Simulation summary

LDA run on Zn-V co-doped h-BN-like AlN (33.3% Zn, 16.7% V of cation sites), constrained to be planar, 0 GPa, Al₂₄Zn₁₆V₈N₄₈ quasirandom supercell, single configuration (remark: not checked against measurements) finished: lattice constant a = 3.295 Å, lattice constant c = 4.311 Å